DFT results

crystal & symmetry & system & functional & remark & result \\
\hline
Mo3WTe8 & Imm2, no. 44 & +2% (010) biaxial strain, out-of-plane dimension fixed & rev-vdW-DF2 & - & hole mass (harmonic mean over directions) 1.314 m_e; mean in-plane stress, positive in tension 2.898 GPa \\
GeHf2O6 & C222 & - & PBE & doubtful & hole mass (harmonic mean over directions) 2.857 m_e \\
HfSnS4 & P3m1, no. 156 & +2% (0001) biaxial strain & PBE+D3(BJ) & - & hole mass (harmonic mean over directions) 0.775 m_e; energy relative to the unstrained cell 8.071 meV/atom; mean in-plane stress, positive in tension 2.935 GPa \\
BVO4 & I-4, no. 82 & external pressure of 4 GPa & r2SCAN & doubtful & hole mass (harmonic mean over directions) 2.863 m_e \\
Ca4GeN4 & P21/c, no. 14 & -1.5% (010) biaxial strain & r2SCAN+D3(BJ)-ATM & doubtful & hole mass (harmonic mean over directions) 1.266 m_e \\
AlBNAs & P-6m2, no. 187 & -0.5% (0001) biaxial strain & LDA (VWN) & - & hole mass (harmonic mean over directions) 0.218 m_e \\
SnGe3Te4 & Cm, no. 8 & -0.5% (001) biaxial strain & MS2 & - & hole mass (harmonic mean over directions) 0.191 m_e \\
ZrSnO4 & Pnc2, no. 30 & - & PBE & doubtful & hole mass (harmonic mean over directions) 2.501 m_e \\
KSn4P3O12 & R3c & - & PBEsol & - & hole mass (harmonic mean over directions) 2.042 m_e \\
CdZnSe2 & P3m1, no. 156 & - & PBEsol & - & hole mass (harmonic mean over directions) 0.195 m_e; shear modulus (Hill average) 19.66 GPa; Young's modulus (Hill average) 52.85 GPa; elastic constant C11 80.92 GPa; elastic constant C12 44.14 GPa \\
Ga3Al2PSb4 & Imm2, no. 44 & - & PBEsol & doubtful: the gap is so narrow that the bands may be inverted & hole mass (harmonic mean over directions) 0.080 m_e \\
MgZnO2 & P-4m2, no. 115 & - & optB88-vdW & - & hole mass (harmonic mean over directions) 0.803 m_e \\
ZrHfO4 & C2, no. 5 & - & PBEsol & doubtful & hole mass (harmonic mean over directions) 1.761 m_e \\
Pb2ZrHfO6 & R3m, no. 160 & - & RPBE & doubtful & hole mass (harmonic mean over directions) 0.965 m_e \\
Cs2Ge2Cl3Br3 & Cm, no. 8 & - & LDA & doubtful: the gap is so narrow that the bands may be inverted & hole mass (harmonic mean over directions) 0.033 m_e \\
CuAuRe2O8 & I-4, no. 82 & - & PBE & doubtful & hole mass (harmonic mean over directions) 2.763 m_e \\
Ga3AlO6 & Cm & -2% uniaxial strain along [010] & PBEsol & - & hole mass (harmonic mean over directions) 3.687 m_e; energy relative to the unstrained cell 3.901 meV/atom; uniaxial stress, positive in tension -5.907 GPa \\
SnGeSi6O16 & C2, no. 5 & - & PBE & - & hole mass (harmonic mean over directions) 3.362 m_e \\
cubic PTO & Pm-3m, no. 221 & - & PBE & - & hole mass (harmonic mean over directions) 0.443 m_e \\
Li2VNbO6 & R-3, no. 148 & - & PBE & - & hole mass (harmonic mean over directions) 1.779 m_e; shear modulus (Hill average) 99.46 GPa; Young's modulus (Hill average) 242.2 GPa; elastic constant C11 276.3 GPa; elastic constant C12 56.38 GPa \\
ScInGa2O6 & R3, no. 146 & using the ScAl2InO6 cell parameters & r2SCAN & doubtful & hole mass (harmonic mean over directions) 2.610 m_e \\
SrPbZr2O6 & I-42m & - & PBE & doubtful & hole mass (harmonic mean over directions) 1.500 m_e \\
Ca2SrP2O8 & R-3m, no. 166 & - & vdW-DF-cx & - & hole mass (harmonic mean over directions) 1.934 m_e \\
PZT 50/50 & Amm2, no. 38 & +2% strain applied along the [100] axis & vdW-DF-C09 & - & hole mass (harmonic mean over directions) 0.542 m_e \\